DFT results

PBEsol ΔSCF on r²SCAN+rVV10 geometries predicts that a surface Si atom (bonded to Si and 3 Ti, and to N of the adsorbate; level with the adsorbate-free surface's top heavy atom; one of 2 alike) beside intact adsorbed NO on bare C54-TiSi2(001) (coverage 0.64 per nm²) (remark: its lab check passed, but had no case like this; the thin slab distorts; the surface is metastable, as it has a lower form; at best metastable, as a reacted form is lower) has a Si 2p3/2 binding energy (referenced to the Fermi level, calibrated to one measured line) of 99.84 eV and a Si 2p3/2 chemical shift referenced to the substrate's own Si 2p3/2 line of 0.69 eV.